DFT results

Task: estimate the harmonic transition-state theory on r2SCAN+rVV10//rev-vdW-DF2 result for the elementary step O<sub>2</sub>_ads → 2 O_ads at the Al-terminated Al<sub>3</sub>Ta(110) surface (remark: the same calculation in rev-vdW-DF2 missed its lab check on barriers; it probably has a faster way to split; no saddle, as the path falls straight to the products; a reactant or product has no intact minimum).
Answer: log10 of the reverse rate constant in s⁻¹ at 300 °C, per site at unit coverages -34.1

Task: estimate the r2SCAN ΔSCF result for an O atom (neighbours Zn at 1.92 Å (which has 3 O), Zn at 2.05 Å (4 O), Zn at 2.06 Å (4 O), In at 2.18 Å (5 O); 2.78 Å from the defect) at an O vacancy (charge +2; the missing O was bonded to 4 Zn; nearest metals Zn at 2.4 Å, Zn at 2.5 Å, Zn at 2.5 Å, Zn at 2.6 Å and Zn at 2.8 Å) in amorphous In-Zn-O with In:Zn = 1:3 (remark: not checked against measurements; a learned potential made the glass; without the cell's charged background, about 0.2 eV higher per unit of positive charge).
Answer: ΔE<sub>B</sub>(O 1s) with respect to the pristine-film O average 0.57 eV

Q: What does r2SCAN + harmonic transition-state theory give for a Si dangling bond (backed by three Si) near the interface of SiO2 on Si(001) (0.7 Å into the Si from interface 2, total charge +1, reaction: Si-H + H on an anion → bare Si + H2) (remark: one path at one site in one model; only H's modes are counted; no tunnelling; the same calculation in HSE06 missed its lab check)?
A: The KIE (k<sub>H</sub>/k<sub>D</sub>) of the reverse reaction at 125 °C is 1.9 and the KIE (k<sub>H</sub>/k<sub>D</sub>) of the reverse reaction at 400 °C is 2.0.

Q: What does optB88-vdW on rev-vdW-DF2 geometries give for an ordered monolayer of the thiol C12H10S (R-SH → RS* + ½ H2, R = biphenyl-4-yl) on bare Cu(111) surface (1-molecule cell, 3.64 molecules/nm²) (remark: not checked against measurements; without the metal adatoms that real thiolates bind)?
A: The average reaction energy per adsorbate (uncoated surface and gas as reference, negative = favourable) is -1.98 eV.

Q: What does r2SCAN+rVV10 give for the reaction N-H* + SiMe(NMe2)3 → N-SiMe(NMe2)2* + HNMe2 (SiMe(NMe2)3 = tris(dimethylamino)(methyl)silane) on amorphous Si<sub>3</sub>N<sub>4</sub> film surface with NH<sub>2</sub> and NH site densities of 4.3 and 4.3 nm⁻², respectively (1.16 nm² supercell) (remark: one patch of a glass that a learned potential made; the slab has a lower form)?
A: The d<sub>TS</sub>(H–N) of the bond formed in the reaction is 1.05 Å, the d<sub>TS</sub>(Si–N) of the bond formed in the reaction is 2.56 Å, the N–H separation at the saddle point for the bond that breaks is 1.76 Å, the Si–N separation at the saddle point for the bond that breaks is 1.89 Å, the lower bound on the saddle-point imaginary frequency is 108 1/cm and the zero-point energy correction to the transition-state energy relative to the separated reactants is 0.09 eV.

Q: What does ωB97M-V//ωB97X-D3(BJ) give for the gas-phase reaction B(NH<sub>3</sub>)⁺ → B + NH<sub>3</sub>⁺ (remark: not checked against measurements)?
A: The 0 K dissociation energy is 4.89 eV.

Task: estimate the LAK on r2SCAN geometries result for an O atom (bonded to 2 In and 2 Zn at 1.99 to 2.18 Å) in amorphous 5:1:3 indium-gallium-zinc oxide (non-defective cell, melt-quench realization 1) (remark: such values missed their lab check; a learned potential made the glass).
Answer: C_Q (e²qQ/h) of ¹⁷O -1.80 MHz

Q: What does HSE06 give for a B-on-C substitution (B<sub>C</sub>) in 4H-SiC (Wyckoff 2a site, 4-fold coordinated by Si, mean neighbour distance 1.89 Å) (remark: a charge may not be stable; not checked against measurements)?
A: The max. stable charge state q is 1 e and the lowest stable charge state is -1 e.